Relaxed structures from a DFT study of interstitial H near the interface of Si3N4 on GaN(1-100)

They can include metastable forms and reference structures, such as a clean host or a free molecule. Learned potentials proposed many of the starting structures, and made any amorphous part.

A periodic cell (Ga160H37N300Si100, charge -1), relaxed in HSE06:
597
Lattice="12.7344 10.3688 0 -12.7344 10.3688 0 -0.7444 -0.0573 24.4299" pbc="T T T"
H 7.667 9.942 0.087
Ga -8.04 12.799 0.441
Ga -4.941 12.978 0.436
Ga -1.787 2.446 0.534
N 4.582 4.482 0.497
Ga -1.787 12.82 0.522
Ga 4.671 12.836 0.478
Ga 7.79 12.98 0.477
N 4.57 14.865 0.545
N -11.296 9.625 0.629
N 1.429 9.614 0.633
Ga 1.477 2.537 0.662
N -5.031 4.622 0.712
N 1.311 4.587 0.693
N -1.885 9.69 0.698
N 10.857 9.701 0.723
Ga 1.464 12.905 0.662
N -1.901 14.833 0.744
N -5.029 14.994 0.671
N 1.311 14.955 0.708
N -1.894 4.464 0.753
Ga -1.891 7.73 0.933
Ga 1.288 7.694 0.913
Ga -8.175 7.755 0.927
Ga 4.565 7.777 0.927
N -7.993 9.696 0.858
N 4.715 9.732 0.914
Ga -1.893 18.099 0.94
Ga 1.286 18.067 0.906
Ga -5.013 7.72 0.966
Ga 7.731 7.713 1.019
N -4.959 9.658 0.98
N 7.776 9.655 1.06
Ga -0.193 10.343 1.521
Ga 12.553 10.344 1.531
N -3.392 12.327 1.539
N -0.18 1.932 1.562
Ga 2.976 5.147 1.561
Ga -9.694 10.35 1.639
N -9.626 12.311 1.599
N -0.191 12.296 1.561
N 3.084 12.321 1.617
N 9.347 12.329 1.557
N -6.472 12.37 1.573
N 6.253 12.376 1.595
Ga 2.961 15.521 1.587
Ga -3.442 5.147 1.743
Ga -0.277 5.149 1.688
Ga 6.12 5.14 1.665
N 2.928 7.098 1.75
Ga -3.375 10.39 1.733
Ga 3.014 10.363 1.666
Ga -3.445 15.51 1.727
Ga -0.289 15.52 1.684
Ga 6.113 15.512 1.693
N -6.624 7.077 1.842
N -0.31 7.106 1.848
Ga -6.506 10.433 1.79
Ga 6.221 10.441 1.838
Ga 9.37 10.39 1.765
N 2.923 17.469 1.758
N -3.444 7.084 1.882
N 6.1 7.075 1.853
N -3.432 17.445 1.907
N -0.307 17.478 1.85
Ga -0.205 2.549 3.436
Ga 3.031 2.57 3.442
N 2.979 4.524 3.431
N -0.21 9.726 3.425
Ga -3.393 12.933 3.438
Ga -0.213 12.919 3.435
Ga -6.547 12.95 3.447
N -0.198 20.096 3.433
N -0.237 4.501 3.51
N -9.75 9.711 3.477
N 2.969 9.709 3.493
Ga 3.017 12.945 3.457
Ga 9.345 12.934 3.453
Ga 6.183 12.954 3.467
N -6.6 14.889 3.497
N -3.425 14.871 3.543
N -0.239 14.871 3.511
N 2.974 14.897 3.452
N 6.132 14.892 3.518
N -3.423 4.506 3.553
Ga 2.941 7.743 3.568
Ga -6.601 7.763 3.622
Ga -3.419 7.761 3.649
Ga -0.253 7.767 3.618
Ga 6.129 7.76 3.633
N -6.563 9.725 3.586
N -3.378 9.724 3.553
N 6.163 9.722 3.622
N 9.367 9.723 3.581
Ga -0.248 18.135 3.62
Ga 2.944 18.115 3.571
Ga 9.323 7.759 3.667
N -1.79 1.935 4.396
N 1.408 1.941 4.369
Ga 1.379 5.147 4.397
Ga 4.543 5.162 4.422
Ga -11.349 10.356 4.385
Ga -8.176 10.359 4.442
Ga -1.773 10.355 4.423
Ga 1.369 10.357 4.389
Ga 10.975 10.354 4.435
N -8.136 12.31 4.408
N -4.97 12.31 4.409
N -1.798 12.303 4.393
N 1.395 12.31 4.376
N 4.589 12.312 4.417
N 7.765 12.311 4.418
Ga 1.371 15.519 4.407
Ga 4.538 15.535 4.438
Ga -1.817 5.15 4.46
Ga -5.013 5.164 4.466
N -8.206 7.119 4.499
N -5.018 7.114 4.531
N -1.828 7.106 4.533
N 1.356 7.105 4.478
N 4.522 7.114 4.499
N 7.716 7.111 4.534
Ga -4.969 10.363 4.471
Ga 4.545 10.36 4.456
Ga 7.769 10.361 4.485
Ga -5.013 15.529 4.455
Ga -1.821 15.516 4.458
N -1.819 17.472 4.543
N 1.36 17.477 4.485
Ga 1.39 2.564 6.233
N 1.382 4.517 6.247
N -11.354 9.707 6.231
N 1.367 9.707 6.232
Ga 1.382 12.936 6.239
Ga -1.795 2.56 6.258
N -5.011 4.522 6.295
N -1.821 4.51 6.295
N 4.553 4.527 6.265
Ga -1.828 7.745 6.344
Ga 1.361 7.746 6.3
Ga -8.193 7.76 6.323
Ga -5.013 7.756 6.345
Ga 4.537 7.757 6.32
Ga 7.723 7.753 6.347
N -8.188 9.716 6.271
N -4.983 9.711 6.285
N -1.786 9.704 6.263
N 4.538 9.714 6.279
N 7.755 9.709 6.295
N 10.96 9.703 6.271
Ga -8.159 12.944 6.259
Ga -4.984 12.941 6.267
Ga -1.801 12.928 6.258
Ga 4.57 12.948 6.265
Ga 7.751 12.943 6.272
N -5.01 14.888 6.288
N -1.82 14.877 6.295
N 1.38 14.888 6.257
N 4.551 14.899 6.277
Ga 1.367 18.116 6.306
Ga -1.82 18.112 6.351
N -0.193 1.923 7.185
Ga -3.42 5.147 7.225
Ga -0.213 5.139 7.191
Ga 2.964 5.157 7.197
Ga 6.138 5.162 7.217
N -6.607 7.12 7.248
N -3.427 7.1 7.246
N -0.225 7.095 7.217
N 2.945 7.11 7.217
N 6.125 7.117 7.24
Ga -12.921 10.336 7.192
Ga -3.383 10.342 7.175
Ga -0.2 10.337 7.191
Ga 9.36 10.342 7.174
Ga -9.781 10.351 7.18
Ga -6.585 10.359 7.168
Ga 2.941 10.353 7.177
Ga 6.146 10.36 7.163
N -9.758 12.306 7.182
N -6.576 12.314 7.207
N -3.39 12.296 7.194
N -0.201 12.292 7.19
N 2.969 12.309 7.185
N 6.156 12.315 7.206
N 9.349 12.297 7.191
Ga -3.42 15.513 7.223
Ga -0.215 15.507 7.199
Ga 2.963 15.529 7.209
Ga 6.137 15.535 7.226
N -3.423 17.466 7.245
N -0.218 17.463 7.225
N 2.952 17.483 7.227
Ga -0.191 2.535 9.046
Ga -3.388 2.556 9.045
N -0.213 4.487 9.026
N 2.976 4.529 9.041
Ga -0.247 7.725 9.042
Ga 2.943 7.755 9.039
N -9.775 9.711 9.011
N -6.587 9.726 8.977
N -3.395 9.682 8.984
N -0.191 9.682 9.024
N 2.946 9.712 9.003
N 6.146 9.726 8.969
N 9.349 9.681 8.979
Ga -9.755 12.949 9.031
Ga 2.974 12.955 9.034
N -0.211 14.856 9.035
Ga -0.239 18.093 9.049
N -0.179 20.05 9.025
N -3.443 4.504 9.062
Ga -3.452 7.727 9.079
Ga -9.785 7.755 9.053
Ga -6.606 7.77 9.081
Ga 6.128 7.769 9.07
Ga -3.391 12.922 9.051
Ga -0.196 12.905 9.053
Ga -6.574 12.96 9.065
Ga 6.159 12.965 9.062
N -6.593 14.903 9.054
N -3.44 14.87 9.061
N 2.978 14.904 9.055
N 6.141 14.908 9.062
Ga -3.446 18.094 9.076
Ga -1.825 5.094 9.947
N -1.846 7.048 9.938
N 1.345 7.091 9.943
Ga -1.805 10.29 9.912
Ga 10.938 10.29 9.906
Ga -8.171 10.397 9.876
Ga -4.983 10.351 9.876
Ga 4.556 10.403 9.852
Ga 7.756 10.354 9.854
N -1.841 17.417 9.938
N -1.787 1.877 9.962
N 1.416 1.905 9.989
Ga 1.372 5.13 9.957
Ga -5.028 5.157 10.043
Ga 4.567 5.171 10
N -8.204 7.128 9.989
N -5.043 7.108 10.039
N 4.525 7.123 9.966
N 7.692 7.105 10.023
Ga -11.337 10.318 9.996
Ga 1.388 10.322 9.99
N -1.79 12.245 9.972
N -4.976 12.313 9.995
N 1.413 12.278 9.993
N 7.76 12.317 9.983
N -8.184 12.356 10.004
N 4.549 12.362 9.999
Ga -5.026 15.522 10.036
Ga -1.825 15.463 9.955
Ga 1.374 15.5 9.972
Ga 4.571 15.545 10.019
N 1.351 17.461 9.956
N -4.985 9.682 11.64
N 7.757 9.685 11.613
N -8.126 9.772 11.648
N 4.594 9.774 11.616
N -1.837 4.398 11.747
N -1.796 9.582 11.688
N 10.948 9.587 11.683
Ga -1.765 2.456 11.822
Ga 1.451 2.516 11.835
N 1.393 4.46 11.776
Ga -1.908 7.64 11.763
Ga 1.285 7.729 11.75
Ga -8.257 7.815 11.796
Ga 4.47 7.819 11.764
N 1.419 9.687 11.847
Ga -1.765 12.827 11.834
Ga 1.452 12.891 11.841
Ga 7.794 12.965 11.847
N -1.837 14.768 11.757
N 1.399 14.834 11.793
Ga -1.899 18.011 11.762
Ga 1.291 18.094 11.767
N -5.081 4.547 11.901
N 4.589 4.607 11.859
Ga -5.088 7.759 11.901
Ga 7.651 7.764 11.879
N -11.305 9.684 11.857
Ga -8.18 13.029 11.87
Ga -4.94 12.96 11.861
Ga 4.556 13.039 11.867
N -5.08 14.913 11.894
N 4.602 14.985 11.883
Ga 6.21 10.415 12.492
N -0.31 6.953 12.632
Ga -3.382 10.141 12.622
Ga 9.355 10.149 12.602
Ga -6.517 10.408 12.553
N -6.569 12.332 12.646
N 6.168 12.335 12.621
N -0.307 17.326 12.645
N -0.106 1.846 12.748
Ga -0.242 4.952 12.71
N 2.845 7.091 12.693
Ga -12.968 10.241 12.748
Ga -0.237 10.243 12.749
Ga 3.124 10.33 12.748
Ga -0.243 15.325 12.727
N -3.464 17.315 12.743
N 2.848 17.459 12.718
Ga -3.407 4.957 12.782
Ga 2.93 5.157 12.753
N -3.469 6.936 12.762
Ga -9.605 10.319 12.772
N -3.358 12.099 12.788
N 9.374 12.11 12.772
N -0.101 12.217 12.755
Ga -3.412 15.329 12.794
Ga 2.939 15.524 12.777
N -6.738 7.361 12.939
N 5.995 7.368 12.892
Ga -6.62 5.292 13.047
Ga 6.099 5.291 12.997
N -9.714 12.282 12.974
N 3.031 12.29 12.973
H -6.578 12.515 13.649
H 6.162 12.487 13.63
N -8.899 9.149 14.144
N 3.822 9.164 14.107
H -0.777 9.864 14.136
H -0.763 20.239 14.14
Si -10.075 7.967 14.248
Si 2.661 7.974 14.219
N -3.783 9.182 14.197
N 8.948 9.203 14.178
Si -0.305 7.41 14.299
Si 5.436 8.556 14.307
N 6.341 9.979 14.306
Si -0.309 17.781 14.318
N -3.433 3.887 14.362
N -0.317 4.034 14.351
N 3.137 4.327 14.399
Si -3.465 7.53 14.442
Si -7.287 8.54 14.362
N -6.37 9.956 14.376
N -3.424 14.244 14.368
N -0.309 14.407 14.366
N 3.181 14.691 14.42
Si -3.467 17.912 14.423
Si -3.17 2.196 14.495
Si -0.12 2.371 14.458
Si -3.153 12.554 14.513
Si -0.103 12.748 14.467
N 1.048 8.438 14.61
Si -9.848 13.015 14.645
N 1.05 18.806 14.631
Si 2.915 13.009 14.655
N -6.754 15.337 14.919
N -1.861 7.499 14.961
N 6.017 15.352 14.993
N -1.869 17.882 14.965
N -1.588 1.768 15.109
Si 7.842 10.063 15.124
N -1.567 12.133 15.118
Si -4.86 10.026 15.185
N 1.382 2.124 15.395
N 0.28 6.277 15.42
N 1.406 12.49 15.393
N 0.273 16.649 15.439
N -4.328 16.672 15.414
Si 4.449 4.406 15.5
N -4.32 6.312 15.486
H -1.562 11.218 15.549
H 11.144 11.219 15.535
Si 4.481 14.765 15.537
N -4.147 11.575 15.62
N 8.544 11.619 15.586
N 2.869 7.146 15.68
N 5.542 7.551 15.67
N 2.863 17.503 15.709
N -7.171 7.558 15.758
N -8.487 13.008 15.793
N 4.272 12.996 15.819
Si -3.559 4.676 15.852
Si -0.369 4.814 15.852
Si 6.733 6.28 15.907
H -1.803 7.269 15.945
Si -3.543 15.045 15.86
Si -0.375 15.184 15.877
Si -5.982 6.292 16.036
H -1.825 17.646 15.952
Si 1.271 7.434 16.09
Si 1.257 17.804 16.122
H -5.383 13.827 16.376
H 7.327 13.883 16.447
N -1.965 4.848 16.516
N -5.042 9.025 16.543
N 7.618 9.083 16.466
N -1.963 15.215 16.542
Si -8.547 7.094 16.704
Si 4.202 7.094 16.665
H -6.016 8.777 16.678
H 6.642 8.908 16.662
N -4.48 13.894 16.843
N -4.483 3.554 16.873
N -10.55 10.449 16.915
N 2.235 10.455 16.896
N 4.228 5.344 16.964
N 4.267 15.718 16.993
Si 1.594 1.727 17.146
H 1.571 4.849 17.119
Si 1.626 12.103 17.142
H 1.605 15.177 17.086
N 0.629 4.489 17.236
N 0.666 14.82 17.22
H 9.877 9.911 17.327
Si -4.077 12.231 17.29
Si 8.635 12.236 17.284
Si -8.332 12.594 17.459
Si 4.437 12.567 17.487
N 0.801 7.998 17.573
H -2.835 9.757 17.599
N 0.769 18.368 17.599
N 6.601 6.2 17.68
Si 8.566 9.477 17.812
N -6.128 6.238 17.893
Si -11.736 9.691 17.892
Si 1.043 9.7 17.855
N -0.686 9.917 17.946
Si -4.215 9.453 17.952
N -7.975 10.951 18.014
N -0.724 20.286 17.983
Si -1.875 5.325 18.13
N -8.903 8.079 18.089
N 3.855 8.081 18.061
Si -9.332 9.825 18.101
Si 3.436 9.823 18.1
N 4.802 10.926 18.067
N -9.905 12.874 18.134
Si 5.391 5.071 18.188
N 2.861 12.851 18.151
N -7.125 13.635 18.216
N 5.629 13.629 18.244
Si -1.905 15.7 18.181
N 0.219 1.982 18.274
N -2.651 2.104 18.281
N -1.824 7.018 18.321
N -5.013 11.02 18.296
N 7.738 11.019 18.279
N 0.254 12.332 18.273
N -2.628 12.425 18.274
Si 5.376 15.432 18.257
N -1.841 17.339 18.4
Si -0.642 8.191 18.479
Si -0.702 18.52 18.508
Si -1.255 1.028 18.721
Si 0.361 3.682 18.725
N 8.575 8.073 18.704
Si -1.223 11.388 18.708
Si 0.382 14.043 18.72
H 2.376 6.169 18.913
H 2.341 16.531 18.885
N -3.404 5.12 18.98
Si 7.015 7.404 18.976
N -4.282 8.056 18.96
Si -6.547 10.627 19.011
N -3.405 15.365 18.97
Si 6.252 10.552 19.053
N -1.167 4.201 19.243
N 2.094 9.829 19.233
N -1.137 14.531 19.244
Si -5.884 7.49 19.272
N 6.138 8.869 19.333
N -10.653 9.837 19.253
Si -2.782 3.502 19.412
Si -3.2 6.827 19.395
Si 3.469 7 19.413
N -6.703 8.987 19.387
Si -2.744 13.829 19.411
Si 3.425 17.348 19.425
Si -3.449 17.08 19.581
N 4.854 5.881 19.672
N 4.78 16.2 19.715
H -5.18 14.586 19.83
Si 2.756 2.893 19.851
N 1.563 4.172 19.912
H -5.241 4.321 19.892
Si -6.952 13.115 19.889
Si 5.805 13.081 19.908
Si 2.767 13.223 19.87
N 1.588 14.512 19.919
H 5.373 8.725 19.981
N -0.126 8.347 20.086
H -7.399 8.915 20.123
N -0.141 18.739 20.107
N -5.065 16.969 20.306
N -1.656 10.808 20.372
N 11.049 10.839 20.389
Si -11.253 8.919 20.534
Si 1.503 8.917 20.521
N -6.765 11.516 20.498
N 6.03 11.485 20.542
N 4.329 13.599 20.509
N -8.421 13.66 20.48
N -5.746 14.128 20.551
N 6.946 14.186 20.592
H -5.418 16.136 20.724
N -9.909 7.823 20.821
N 2.867 7.852 20.815
N -3.287 2.829 20.945
N -3.265 13.147 20.939
H -0.656 13.69 20.929
H -1.558 17.21 20.949
H -0.664 3.346 20.952
N -2.758 6.885 21.013
N -5.853 7.228 21.006
N -10.624 12.194 20.996
N 2.125 12.155 21.019
N -2.561 17.351 21.006
Si 4.811 4.823 21.073
Si 4.803 15.132 21.114
H -2.043 6.186 21.222
Si -0.843 9.486 21.175
Si -0.863 19.883 21.188
H -5.805 6.268 21.306
H -9.996 11.484 21.341
H 6.378 7.94 21.391
H 2.813 11.548 21.443
Si 1.773 4.995 21.456
Si 1.77 15.324 21.467
Si -2.113 1.716 21.578
N -0.639 2.553 21.584
Si -2.091 12.056 21.568
N -0.622 12.895 21.561
N 3.381 5.25 21.841
N 0.712 9.744 21.825
N -12.033 9.787 21.82
Si -4.711 3.244 21.89
Si -4.691 13.579 21.865
N 3.372 15.56 21.877
Si 0.963 2.334 22.153
Si 0.965 12.677 22.157
Si -6.85 11.375 22.291
N 1.196 6.402 22.363
Si -2.955 7.826 22.389
Si -5.794 8.269 22.444
Si 5.856 11.447 22.366
N 1.18 16.734 22.366
Si -2.939 18.198 22.399
H -1.147 3.926 22.472
Si 2.655 7.476 22.504
N -1.753 9.05 22.535
H -1.147 14.274 22.454
Si 2.623 17.814 22.507
Si 6.888 8.429 22.633
N -4.217 9.033 22.648
N -7.119 15.27 22.637
N -1.74 19.442 22.573
N 1.24 3.934 22.655
N 8.528 9.052 22.706
N -6.99 9.588 22.677
N 1.241 14.268 22.675
N 5.595 15.219 22.692
N -4.268 14.969 22.833
N -4.275 4.614 22.861
N -1.263 4.868 22.869
N -5.616 12.467 22.9
N 7.105 12.521 22.937
N -1.251 15.189 22.905
N 5.768 9.763 22.952
N -10.046 9.177 23.118
N 2.713 9.208 23.137
N -2.579 11.679 23.209
N 10.138 11.702 23.219
N -8.302 11.623 23.302
N 4.342 11.73 23.312
Si 0.354 5.21 23.423
Si 4.107 5.319 23.4
Si -2.893 10.015 23.39
Si 9.849 10.027 23.416
Si -11.514 10.087 23.392
Si 1.221 10.077 23.396
Si 0.351 15.54 23.433
Si 4.086 15.665 23.43
Si -5.728 5.339 23.531
Si -8.547 9.922 23.534
Si -5.708 15.746 23.485
N 1.036 1.4 23.565
Si -2.769 5.164 23.581
Si 4.157 10.025 23.616
N 1.005 11.749 23.573
Si -2.764 15.533 23.554
N -2.847 6.824 23.739
N -8.981 6.926 23.678
N 3.772 6.943 23.68
N -5.838 7.035 23.651
N 6.913 7.064 23.692
N -2.859 17.189 23.751
H 0.023 6.83 24.079
H 0.04 17.216 24.067
H -5.764 9.856 24.425
